DFT results

We ran DFT-r2SCAN on Mg2IrO4 (C2221) and found that its shear elastic modulus is 62 GPa and its Young's modulus (Y) is 166 GPa. When AgInTeSe (I212121) is calculated with HSEsol, the computed smallest direct band-gap energy Eg,dir is 0.89 eV, the mass per unit volume is 5.96 g/cm³ and the energy relative to competing phases is 13 meV atom⁻¹. When LaNiCd (P-62m) is calculated with DFT-r2SCAN, the B0 is 72 GPa. We ran DFT-PBEsol on Ba2Ca3Mg2 (#65) and found that its mass per unit volume is 2.62 g/cm³, its energy relative to competing phases is 44 meV atom⁻¹ and its DOS at the Fermi level is 1.12 per eV per atom.